According to r2SCAN, CeHg₂F₈ (space group #121) has an electrons per atom (filled shells, F 2p) of 5.6 and a band centre from the valence band top (filled shells, F 2p) of -2.23 eV.